Computed values

Hg2Cd3Se4Te in Imm2, +2% biaxial (100) strain at constant perpendicular cell length | MACE-MPA-0 (machine-learned potential) | energy relative to the unstrained cell 6.638 meV/atom | mean in-plane stress, positive in tension 1.616 GPa
Au7Al3 in C2/m, same cell size and shape as Pd7Al3 | r²SCAN | calculated band gap 0.00 eV
Ta8Ru3Cd in P4/mmm | r2SCAN+SOC | formation energy -0.15 eV/atom
Ca6Mg2CN in P4/mmm, at a pressure of 0.5 GPa | optPBE-vdW | density of states within about 0.2 eV of the Fermi level 0.920 states/eV per atom
FeB-type MnB in Pnma, +1.5% biaxial strain in the (010) plane | GGA-PBEsol | net magnetic moment 0.90 μB/atom; vs experimental value: unstrained MnB (Pnma): saturation moment per atom = 0.96 μB
UO3 in Pm-3m | HSE06 (remark: doubtful) | energy relative to the P212121 structure 15.46 meV/atom
Pt2Ni3Al5 in P2/m, -1.2% uniaxial strain along [001] | GGA-PBEsol | density of states within about 0.2 eV of the Fermi level 0.354 states/eV per atom | energy relative to the unstrained cell 0.798 meV/atom | uniaxial stress, positive in tension -1.254 GPa
ilmenite NiTiO3 in R-3 | r²SCAN | lattice constant a 5.030 Å | lattice constant c 13.73 Å | density 5.119 g/cm³ | mean distance to the nearest neighbour 1.906 Å | shortest distance from O to its first shell of neighbours 1.874 Å | longest distance from O to its first shell of neighbours 2.098 Å; vs experimental value: a = 5.039, c = 13.811 Å (ilmenite type), density = 5.08 g/cm³